Calculations on an O vacancy (V_{O}) in Al2Ca3O6 in I4/mmm (Wyckoff position 8g (0, 0.5, 0.08), chemical potential limit giving the lowest defect formation energy) with r2SCAN with HSE06 band edges yield a formation energy with Fermi level at valence band top (charge +2) of -4.89 eV, a formation energy with Fermi level at valence band top (charge +1) of -2.06 eV, a formation energy with Fermi level at valence band top (charge 0) of 1.02 eV, a formation energy with Fermi level at valence band top (charge -1) of 4.55 eV and a formation energy with Fermi level at valence band top (charge -2) of 8.66 eV.
With r2SCAN with HSE06 band edges, we obtain for Mg on Al's site in CaAl4S7 in Pmn21 (site 4b at 0.25 0.84 0.73, in the growth that favours it most) a formation energy with Fermi level at valence band top (charge +1) of 1.23 eV, a formation energy with Fermi level at valence band top (charge 0) of 1.52 eV and a formation energy with Fermi level at valence band top (charge -1) of 2.81 eV.